DFT results

Within RPBE//rev-vdW-DF2, HCl adsorbed on Ni/Si-terminated NiSi(111) precovered with 3.5 Cl per nm² (1.16 nm² cell) (remark: the same calculation in rev-vdW-DF2 missed its lab check on clean surfaces) is found to have an Ead (negative = bound) of 0.11 eV and a weakening of adsorption relative to the clean surface (positive if weaker) of 0.07 eV. Within LAK on r2SCAN geometries, a Zn atom (bonded to 6 O; to 5 O without the defect; 2.66 Å from the defect) at interstitial H (charge +1; as a hydroxyl; nearest metals In at 2.5 Å, In at 2.6 Å, Zn at 2.7 Å, In at 2.8 Å and Zn at 2.8 Å) in amorphous In-Ga-Zn oxide (In:Ga:Zn = 1:1:2) (remark: such values missed their lab check; a learned potential made the glass) is found to have a ⁶⁷Zn quadrupolar coupling constant C_Q of 23.2 MHz. Within r²SCAN, the point defect Ga_{Ni} in B2 nickel monoaluminide [Pm-3m] (remark: not checked against measurements) is found to have a relaxation volume ΔV_rel of 6.5 Å3, a rate of change of formation energy with (001) in-plane biaxial tensile strain of -51 meV/% and a dE_f/dε (uniaxial stress ∥ [100], tensile ε > 0) of -16 meV/%. Bis(ethylcyclopentadienyl)ruthenium adsorbed on a full inhibitor layer of 3-hexyne (bound by hexyne + H* → C6H11*; 3.0 per nm²) on hydroxylated m-ZrO2(-111) with 4.5 × 10¹⁴ bridging OH/cm² (1.33 nm² cell) was studied in transition-state theory on optB88-vdW//r2SCAN+rVV10 (remark: not checked against measurements; with estimated vibrations), where its Arrhenius activation energy of molecular desorption at 250 °C equals 0.80 eV, its log10 of the rate constant for non-dissociative desorption in s⁻¹ at 150 °C equals 8.7, its log10 of the rate constant for non-dissociative desorption in s⁻¹ at 250 °C equals 10.6 and its log10 of the rate constant for non-dissociative desorption in s⁻¹ at 350 °C equals 11.8. gaseous Mo(NMe2)3⁺ (triplet, cation of: tris(dimethylamido)molybdenum) was studied in ωB97X-D3(BJ) (remark: a ground state's spin is unsure), where its E_ZPE equals 6.743 eV. Within harmonic transition-state theory on rev-vdW-DF2, Al(CH3)3Br* dissociation to Al(CH3)3* + Br* at the (110) surface of molybdenum (remark: this method missed its lab check on barriers; an adsorbate has partly split; a pose with a barely broken bond is lower; the path may rise further; only an estimate, as no saddle converged; further bonds break past the saddle) is found to have a log10 of the forward rate constant in s⁻¹ at 200 °C of 11.8, a log10 of the forward rate constant in s⁻¹ at 300 °C of 11.8 and a log10 of the forward rate constant in s⁻¹ at 400 °C of 11.8. Within PBE0-D3(BJ), the gas-phase reaction AsH2(NH2) → AsH2 + NH2 is found to have an As-N bond length to the leaving ligand in the reactant of 1.856 Å, a sum of Wiberg-Mayer bond orders to the leaving ligand of 0.96, a k_rel (relaxed force constant) of the bond undergoing dissociation of 277 N/m, a q_Bader(leaving ligand) in the reactant of -0.47 e and an electronic dissociation energy with fragments kept at their geometries in the reactant of 284 kJ mol⁻¹. An In atom (bonded to 5 O; 3.18 Å from the defect) at interstitial H (charge +1; as a hydroxyl; nearest metals In at 2.5 Å, In at 2.7 Å, Ga at 3.0 Å, In at 3.2 Å and In at 3.3 Å) in amorphous oxide with a metal composition of In:Ga:Zn = 1:4:1 was studied in HSE06 on r2SCAN geometries (remark: such values missed their lab check, which had only other elements; a learned potential made the glass), where its C_Q(¹¹⁵In) equals -202 MHz.